DFT results

DFT-PBEsol run on La3LuN2Se2F2 in Cm finished: ΔEf = -2.37 eV atom⁻¹
hybrid DFT (HSE06) run on TaTiMo4 in P-3m1 (remark: doubtful: it includes the strain energy of another functional's geometry) finished: ΔEf = -0.09 eV atom⁻¹
optPBE-vdW run on Au₃RbTe₂ in P3̄m1 (remark: doubtful: it relaxed to a cell whose proportions differ from the given one's by over 8%) finished: ΔEf = -0.37 eV atom⁻¹
AM05 run on Sb₃SiZr₂ in P4̄m2 (remark: doubtful: it includes the strain energy of another functional's geometry) finished: ΔEf = -0.65 eV atom⁻¹
RPA@r2SCAN run on Hf₂N₃Na in P3̄m1 finished: ΔEf = -1.56 eV atom⁻¹
LAK run on HfSnO4 in P-421m (remark: doubtful: it includes the strain energy of another functional's geometry) finished: ΔEf = -2.96 eV atom⁻¹
rVV10 run on PtS₃Se₃Sn₂ in Cm finished: ΔEf = -0.40 eV atom⁻¹
DFT (r2SCAN) run on SrAuSn3 in I4mm finished: ΔEf = -0.45 eV atom⁻¹